Calculated properties

AgIn(100) surface [C2/m, monoclinic], film 4.9 angstroms in thickness
functional: vdW-DF-C09
surface energy: 0.83 J/m²

Sc2AlGaO6 [R3]
functional: GGA-PBEsol
volume: 10.4 Å³ per atom